We ran r²SCAN+D4 on the neutral point defect V_{Na} in AgNa₂Cl₃ (space group I4/mmm, No. 139) (30-atom cell) (remark: doubtful) and found that its net magnetic moment of the simulation cell (spin only) is 0.994 Bohr magnetons. We ran DFT-r2SCAN on a (010) slab of CrV₃ (space group Immm, No. 71) (4.1 Å film) and found that its calculated E_gap is 0.00 eV. When the point defect Au_{Ti} in orthorhombic perovskite BTO (1 in 6) is calculated with DFT-HSE06, the ΔE_sub is 11.57 eV. We ran DFT-HSE06 on the point defect Mn_{Ru} in Pd₇Ru (space group Fm-3m, No. 225) (1 in 4) and found that its spin polarization P close to the Fermi level is -73.91 % and its maximum spin magnetic moment on a single atom is 4.614 Bohr magnetons. We ran DFT-HSE06 on a (101) slab of Al₅Cu (space group P4/mmm, No. 123) (13.6 Å film) and found that its calculated E_gap is 0.00 eV. We ran HSE06@PBE on the point defect Ge_{Si} in zinc silicate phase II (1 in 4) and found that its calculated widest gap in the density of states around EF is 4.447 eV and its calculated energy of the lowest unoccupied state relative to the highest occupied state is 4.447 eV. As measured, undoped Zn2SiO4 (willemite, R-3) has a band gap of 5.4 eV. When a (10-11) slab of Mn₃Ge (space group P6₃/mmc, No. 194) (15.0 Å film) is calculated with PET-OMat-S (machine-learned potential), the surface energy per unit area is 1.93 J/m². When the point defect Ti_{Bi} in Al₂BiLaO₆ (space group Imm2, No. 44) (1 in 4) is calculated with r²SCAN+D3(BJ)-ATM, the net magnetic moment of the simulation cell (spin only) is 1 Bohr magnetons and the maximum spin magnetic moment on a single atom is 0.740 Bohr magnetons. When the point defect Sn_{Al} (site 1 of 5) in Al₅In₂As₆Sb (space group Cm, No. 8) (1 in 10) is calculated with r²SCAN+SOC, the calculated widest gap in the density of states around EF is 0.776 eV and the calculated energy of the lowest unoccupied state relative to the highest occupied state is 0.000 eV. When a (001) slab of In₂IrO₆ (space group Pnnm, No. 58) (13.1 Å film) is calculated with DFT-r2SCAN, the near-Fermi-level density of states (DOS, window half-width ≈ 0.2 eV) is 0.521 states/eV per atom. When the (001) surface of Au6In3Sb2 (space group P21/c) (4.9 Å film) is calculated with DFT-HSE06 (remark: doubtful: the cells may differ in a second way, such as a distortion that only some of them made, so their differences needn't come from the stated change), the E_vac − EF is 4.41 eV. We ran DFT-PBEsol on a (010) slab of double perovskite ReInSr₂O₆ (11.5 Å film) (remark: doubtful: two programs disagree under PBEsol) and found that its near-Fermi-level density of states (DOS, window half-width ≈ 0.2 eV) is 0.333 states/eV per atom and its spin polarization P close to the Fermi level is 95.37 %. We ran DFT-r2SCAN on Ni7Li3Cu2 (space group Pmm2) and found that its mean atomic volume is 10.9 Å³/atom. We ran DFT-PBEsol on InFe₂Ti₃ (space group P4/mmm, No. 123) and found that its mean atomic volume is 14.5 Å³/atom. We ran PET-OMat-S (machine-learned potential) on Cl substituting for Se (site 2 of 4) in KAsSe2 (space group Cc) (1 in 16) and found that its ΔE_sub is -0.44 eV. When MgZn3SeSTe2 (space group C2) is calculated with DFT-HSE06, the ΔEf is -0.84 eV per atom. When the neutral point defect V_{Ta} (14-fold site) in Cu₃Ta₄ (space group P6/mmm, No. 191) (28-atom cell, Cu-rich) is calculated with DFT-r2SCAN, the defect formation energy is 2.41 eV. When a film, in (100) orientation, of RhFe₅ (about 13 Å thick, with Ni for the outermost Fe) is calculated with DFT-PBEsol, the E_vac − EF is 4.72 eV. We ran DFT-PBEsol on AlZr₃O (space group Cmcm, No. 63) and found that its bulk modulus K is 147 GPa. We ran DFT-r2SCAN on the point defect Pb_{Al} (site 5 of 5) in Al₅Ag₃ (space group P4mm, No. 99) (1 in 20) and found that its a is 2.891 Å, its unit cell dimension c is 16.08 Å, its mean dopant-site bond length (CN = 12) is 2.976 Å and its ΔV_atom/V_atom is 3.124 %. We ran DFT-HSE06 on Se substituting for S (site 1 of 2) in Nb2S (space group C2/m) (1 in 12) and found that its near-Fermi-level density of states (DOS, window half-width ≈ 0.4 eV) is 0.436 states/eV per atom. When the point defect Fe_{Co} (site 1 of 5) in Ni₂Co₅Mn₃ (space group P4mm, No. 99) (20% Fe) is calculated with PBEsol+DMFT (remark: not the ground state), the maximum long-time d-shell magnetic moment in the paramagnetic phase is 2.213 Bohr magnetons and the maximum instantaneous local moment of a d shell is 2.821 Bohr magnetons. We ran r²SCAN+D3(BJ)-ATM on the point defect Ir_{Al} in chalcopyrite silver aluminium sulfide (1 in 8) and found that its net magnetic moment of the simulation cell (spin only) is 2 Bohr magnetons and its maximum spin magnetic moment on a single atom is 0.955 Bohr magnetons. When Ga₂Ni₂Sc₃Lu (space group I4mm, No. 107) is calculated with DFT-PBEsol, the mean atomic volume is 17.3 Å³/atom. We ran DFT-PBEsol on InRh₂P (space group Pmmn, No. 59) and found that its bulk modulus K is 163 GPa. We ran DFT-PBEsol on a film, in (100) orientation, of AlGaZn₂Ca (about 10 Å thick ({100} on the underlying tetragonal axes)) and found that its near-Fermi-level density of states (DOS, window half-width ≈ 0.2 eV) is 0.407 states/eV per atom. When the point defect Ti_{Nb} (6-fold site) in Nb₃Si₂ (space group P4/mbm, No. 127) (1 in 18) is calculated with HSE12s, the near-Fermi-level density of states (DOS, window half-width ≈ 0.4 eV) is 0.434 states/eV per atom. When a (100) slab of Hf₃Si₂ (space group P4/mbm, No. 127) (17.4 Å film) is calculated with DFT (LDA) (remark: doubtful: it includes the strain energy of another functional's geometry), the surface energy per unit area is 2.66 J/m². We ran DFT-HSE06 on the neutral point defect V_{Zr} (next to 3 C and 3 N) in Zr₃Hf₂C₂N₃ (space group Cm, No. 8) (30-atom cell) and found that its near-Fermi-level density of states (DOS, window half-width ≈ 0.4 eV) is 0.178 states/eV per atom. When BaPb3S4 (space group P4/mmm) is calculated with DFT-PBEsol, the mean atomic volume is 27.3 Å³/atom. When a neutral P-on-Ga antisite (site 4 of 6) in InGa6P3As4 (space group R3m) (42-atom cell) is calculated with DFT-HSE06, the calculated energy of the lowest unoccupied state relative to the highest occupied state is 0.461 eV, the net magnetic moment of the simulation cell (spin only) is 0.000 Bohr magnetons and the maximum spin magnetic moment on a single atom is 0.000 Bohr magnetons. We ran DFT (LDA) on the point defect Mg_{Sc} in ZnNi₃Sc₂ (space group P6₃/mmc, No. 194) (1 in 12) (remark: doubtful: it includes the strain energy of another functional's geometry) and found that its ΔE_sub is 0.62 eV.